tetragonal SnLa$_6$Sb (No. 123) was studied in DFT (r2SCAN), where its Sn 5p electron count per atom (filled states) equals 2.9, its occupied Sn 5p band centre relative to E$_F$ equals -1.80 eV, its Sb 5s electron count per atom (filled states) equals 1.5, its occupied Sb 5s band centre relative to E$_F$ equals -9.43 eV, its Sb 5p electron count per atom (filled states) equals 3.6 and its occupied Sb 5p band centre relative to E$_F$ equals -2.82 eV.
rhombohedral MgAg$_3$K$_3$Br$_8$ (No. 166) was studied in r2SCAN+rVV10, where its splitting of the top two valence bands equals 0.00 eV.
ludlamite Fe$_3$(PO$_4$)$_2$·4H$_2$O was studied in r2SCAN+U, where its formation energy from the elements equals -1.66 eV per atom.
orthorhombic MgNiVO$_9$P$_2$ (No. 62) was studied in hybrid DFT (HSE06), where its maximum absolute local magnetic moment on Ni (atomic-sphere integration) equals 1.72 μ_B and its maximum absolute local magnetic moment on V (atomic-sphere integration) equals 0.77 μ_B.
Within DFT (r2SCAN), cubic YPb$_2$SbO$_6$ (No. 225) is found to have a d$_{NN}$(Sb–O) of 1.97 Å, a d$_{NN}$(Y–O) of 2.20 Å and a d$_{NN}$(Pb–O) of 2.95 Å.
Within DFT (r2SCAN), orthorhombic indium (In) (No. 64) is found to have an Im ε$_{inter}$ at ħω = 0.5 eV of 63, an Im ε$_{inter}$ at ħω = 0.75 eV of 46, an Im ε$_{inter}$ at ħω = 1 eV of 40, an Im ε$_{inter}$ at ħω = 1.25 eV of 34, an Im ε$_{inter}$ at ħω = 1.5 eV of 33 and an Im ε$_{inter}$ at ħω = 2 eV of 52.
Within DFT (r2SCAN), NaCl-type PaP is found to have an Im ε$_{inter}$ at ħω = 0.5 eV of 55, an Im ε$_{inter}$ at ħω = 0.75 eV of 60, an Im ε$_{inter}$ at ħω = 1 eV of 26, an Im ε$_{inter}$ at ħω = 1.25 eV of 13, an Im ε$_{inter}$ at ħω = 1.5 eV of 12 and an Im ε$_{inter}$ at ħω = 2 eV of 5.7.
Within DFT (r2SCAN), monoclinic BiSc$_6$P$_2$Se$_3$ (No. 12) is found to have a Sc 3d electron count per atom (filled states) of 1.9, an occupied Sc 3d band centre relative to E$_F$ of -3.04 eV, a Bi 6s electron count per atom (filled states) of 1.6, an occupied Bi 6s band centre relative to E$_F$ of -11.54 eV, a Bi 6p electron count per atom (filled states) of 3.9 and an occupied Bi 6p band centre relative to E$_F$ of -2.83 eV.
rhombohedral Hf$_4$ScSe$_8$ (No. 166) was studied in DFT (r2SCAN), where its L* value equals 61, its colour parameter a* equals -11, its CIELAB b* equals -8 and its C*$_{ab}$ equals 14.
Within DFT (r2SCAN), MgCrON (P4/mmm) is found to have a Pugh ratio (K/G) of 1.30, a longitudinal acoustic velocity of 9.26 km/s, a transverse sound velocity of 5.70 km/s, a Debye-averaged speed of sound of 6.29 km/s, a θ$_D$ of 893 K and a minimum lattice thermal conductivity κ$_{min}$ of 2.6 W m⁻¹ K⁻¹.
Within DFT (r2SCAN), tetragonal AlRhTi$_2$ (No. 139) is found to have a volume-specific absorption cross-section σ$_{abs}$/V of a small sphere in H₂O (400–700 nm) of 14 μm²/μm³ and a volume-specific absorption cross-section σ$_{abs}$/V of a small sphere in H₂O (700–1350 nm) of 4.3 μm²/μm³.
tetragonal Sn$_4$Au$_3$PtLa$_2$ (No. 115) was studied in DFT (r2SCAN), where its Im ε$_{inter}$ at ħω = 3 eV equals 12 and its Im ε$_{inter}$ at ħω = 5 eV equals 7.2.
Within r2SCAN+rVV10, MnTi2S6 (P-3m1) is found to have a Mn 3d electron count per atom (filled states) of 5.2, a band center ε_3d − E$_{VBM}$ of occupied Mn states of -3.69 eV, a Ti 3d electron count per atom (filled states) of 2.6, a S 3p electron count per atom (filled states) of 4.5 and a band center ε_3p − E$_{VBM}$ of occupied S states of -3.11 eV.
cubic ReSmRa$_2$O$_6$ (No. 225) was studied in DFT (r2SCAN), where its d$_{NN}$(Re–O) equals 1.97 Å, its d$_{NN}$(Sm–O) equals 2.31 Å and its d$_{NN}$(Ra–O) equals 3.03 Å.
antiperovskite SnY$_3$C was studied in DFT (r2SCAN), where its elastic shear modulus equals 67.7 GPa, its modulus of elasticity equals 161 GPa, its negative ratio of transverse to axial strain equals 0.19, its ρ equals 5.66 g/cm3, its bulk modulus (K) equals 86.9 GPa and its universal anisotropy equals 0.05.
NaCl-type thulium bismuthide was studied in r2SCAN+rVV10, where its L* value equals 71, its colour parameter a* equals 0.00, its CIELAB b* equals 0.00 and its C*$_{ab}$ equals 0.00.